Simulation summary

r2SCAN+rVV10 predicts that a free-standing (101) film of 6 cation layers cut from tetragonal (P42/nmc) ZrO2 (indexed on a 3.6 × 3.6 × 5.2 Å cell, bare, doped with 1 N for O and 1 F for O per 45 Å² cell, dopants in the second cation layer) (remark: not checked against measurements) has a distance between the closest pair of F and N atoms of 4.25 Å and an average bond vector change in regions remote from the dopants of 0.04 Å.